{"compound": "intermediate (IM) on the aqueous-phase pathway for Sc–N bond breaking by HCl in the ScCl2(H2O)-NHSc(OH)2(H2O) cluster model of ScN", "system": "3 further explicit waters, etchant at 1 mol/L, its parts already together, a path on which the metal first binds the new group; at this point: with the bond whole and a new group other than water on the metal", "method": "ωB97M-V/SMD//B3LYP-D4", "Sc–N(leaving group) Wiberg bond index": 0.43, "IAO partial charge of the central Sc [e]": 1.06, "IAO charge q(N) of the leaving atom [e]": -1.00}